Calculated properties

Q: What does HSE06 give for BaSrO₄ in #65?
A: The mixing energy relative to BaO₂ and SrO₂ in the I4/mmm structure is 29.84 meV atom⁻¹.